B2GP-PLYP-D3(BJ)//ωB97X-D3(BJ) run on the gas-phase dissociative ionization e⁻ + MoEtCl → MoEt + Cl⁺ + 2 e⁻ (remark: not checked against measurements) finished: thermochemical threshold E_th(0 K) = 17.34 eV